Calculations on NbCoAl (Pnma) with MS0 yield a density of states N(E) averaged over approximately E_F ± 0.4 eV of 0.718 states/eV per atom.

With vdW-DF2, we obtain for Ti4AuSbN2 (P-6m2) a density of states N(E) averaged over approximately E_F ± 0.4 eV of 0.758 states/eV per atom.

With TM, we obtain for Ti3TaN (Pm-3m) a density of states N(E) averaged over approximately E_F ± 0.4 eV of 0.631 states/eV per atom.

Calculations on Fe substituting for Ni in NiBi (Cmcm) (1 in 12) with r2SCAN yield a density of states N(E) averaged over approximately E_F ± 0.4 eV of 0.642 states/eV per atom, a spin polarization near the Fermi level of -9.85 %, a total spin magnetic moment of the cell of 3.124 μB and a maximum atom-resolved spin moment of 2.910 μB.

Calculations on Rh substituting for Fe in RbFe2Te3 (C2221) (1 in 8) with PBEsol yield a density of states N(E) averaged over approximately E_F ± 0.4 eV of 0.714 states/eV per atom, a spin polarization near the Fermi level of 3.67 %, a total spin magnetic moment of the cell of 1.917 μB and a maximum atom-resolved spin moment of 2.304 μB.

With v2-sregTM, we obtain for Fe6Co4PdNi (P4mm) a density of states N(E) averaged over approximately E_F ± 0.4 eV of 0.771 states/eV per atom, a spin polarization near the Fermi level of -65.15 % and a maximum atom-resolved spin moment of 2.912 μB.

With r2SCAN, we obtain for MgCu2Zn6 (C2/m) a density of states N(E) averaged over approximately E_F ± 0.4 eV of 0.252 states/eV per atom.

With vdW-DF3-opt1, we obtain for Ti5Mo3 (Pmm2) a density of states N(E) averaged over approximately E_F ± 0.4 eV of 1.453 states/eV per atom.

With GFN1-xTB (tight binding), we obtain for WMo2VSe8 (Pmm2) (remark: doubtful: it relaxed to a cell whose proportions differ from the given one's by over 8%) a density of states N(E) averaged over approximately E_F ± 0.4 eV of 0.500 states/eV per atom.

Calculations on HfOsAs (P31m) with optB88-vdW yield a density of states N(E) averaged over approximately E_F ± 0.4 eV of 0.455 states/eV per atom.

With HSE06, we obtain for a neutral In vacancy in MgRh2In (P4/mmm) (32-atom cell) a density of states N(E) averaged over approximately E_F ± 0.4 eV of 0.352 states/eV per atom.

With r²SCAN+D4, we obtain for Sr3Zn3Al (P-1) a density of states N(E) averaged over approximately E_F ± 0.4 eV of 0.652 states/eV per atom.

Calculations on NiPtBi2O8 (P2/m) with LDA yield a density of states N(E) averaged over approximately E_F ± 0.4 eV of 0.416 states/eV per atom, a spin polarization near the Fermi level of -20.72 % and a maximum atom-resolved spin moment of 1.031 μB.

With LDA, we obtain for a neutral O vacancy in Ba4Cu3O6Se (Im-3m) (28-atom cell) a density of states N(E) averaged over approximately E_F ± 0.4 eV of 0.210 states/eV per atom.

With HSE06, we obtain for LaPd4Ag2 (I4/mmm) a density of states N(E) averaged over approximately E_F ± 0.4 eV of 0.295 states/eV per atom.

Calculations on TiPt4S3Se7 (Cm) with r²SCAN+D3(BJ) yield a density of states N(E) averaged over approximately E_F ± 0.4 eV of 0.137 states/eV per atom.

Calculations on Al_Co in IrCoGa2 (P4/mmm) (sublattice concentration 1/8) with PBEsol yield a density of states N(E) averaged over approximately E_F ± 0.4 eV of 0.440 states/eV per atom, a spin polarization near the Fermi level of 6.53 % and a maximum atom-resolved spin moment of 0.509 μB.

Calculations on rock-salt indium monophosphide with WC+SOC yield a density of states N(E) averaged over approximately E_F ± 0.4 eV of 0.461 states/eV per atom.

Calculations on BaSr2Fe2O6 (I4/mmm) with PBEsol (remark: not the ground state) yield a density of states N(E) averaged over approximately E_F ± 0.4 eV of 0.410 states/eV per atom, a spin polarization near the Fermi level of -64.54 %, a polycrystalline shear modulus in the Voigt-Reuss-Hill approximation of 59.59 GPa, an E_VRH of 147.9 GPa, an elastic constant C11 of 148.4 GPa and an elastic constant C12 of 53.04 GPa.

With HSE06, we obtain for Mo_Hf^× in ScHfMo4 (F-43m) (24 atoms per supercell) a density of states N(E) averaged over approximately E_F ± 0.4 eV of 0.516 states/eV per atom.

Calculations on MnCo6P4 (P-6m2) with HSE12s yield a density of states N(E) averaged over approximately E_F ± 0.4 eV of 0.339 states/eV per atom, a spin polarization near the Fermi level of 7.80 % and a maximum atom-resolved spin moment of 4.345 μB.

With rMS-RPBEl, we obtain for In substituting for Al in V3Al (Pm-3n) (1 in 8) a density of states N(E) averaged over approximately E_F ± 0.4 eV of 1.391 states/eV per atom.

With r2SCAN, we obtain for In_Zn (next to 4 Ta and 8 Zn) in TaCuZn2 (P4mm) (sublattice concentration 1/16) a density of states N(E) averaged over approximately E_F ± 0.4 eV of 0.362 states/eV per atom.

Calculations on Y2PdCuAl4 (Amm2) with r²SCAN+SOC yield a density of states N(E) averaged over approximately E_F ± 0.4 eV of 0.305 states/eV per atom.

Calculations on Hf_Ti in Ti2FePd9 (P4/mmm) (sublattice concentration 1/8) with PBEsol yield a density of states N(E) averaged over approximately E_F ± 0.4 eV of 0.611 states/eV per atom, a spin polarization near the Fermi level of -26.03 %, a total spin magnetic moment of the cell of 17.85 μB and a maximum atom-resolved spin moment of 3.432 μB.

With HISS, we obtain for P_Rh^× (site 2 of 2) in LaRh2P2 (P3_221) (30 atoms per supercell) a density of states N(E) averaged over approximately E_F ± 0.4 eV of 0.382 states/eV per atom.

Calculations on Cd_Ru in L12 NbRu3 (sublattice concentration 1/24) with r2SCAN yield a density of states N(E) averaged over approximately E_F ± 0.4 eV of 0.996 states/eV per atom.

Calculations on Si_C in alpha-yttrium dicarbide (sublattice concentration 1/16) with r2SCAN yield a density of states N(E) averaged over approximately E_F ± 0.4 eV of 0.257 states/eV per atom.

With r²SCAN+rVV10, we obtain for P_Se (site 3 of 3) in ZrMoSe3Te (P3m1) (sublattice concentration 1/12) a density of states N(E) averaged over approximately E_F ± 0.4 eV of 0.328 states/eV per atom.

With HSE06, we obtain for Hf_Zr (12-fold site) in Zr3Cu4Si4 (C2/m) (sublattice concentration 1/9) a density of states N(E) averaged over approximately E_F ± 0.4 eV of 0.326 states/eV per atom.

Calculations on BaCa2Mg9 (R-3m) with TASK yield a density of states N(E) averaged over approximately E_F ± 0.4 eV of 0.498 states/eV per atom.

Calculations on N_S in lautite (CuAsS) (Pnma) (sublattice concentration 1/8) with HSE12 yield a density of states N(E) averaged over approximately E_F ± 0.4 eV of 0.116 states/eV per atom.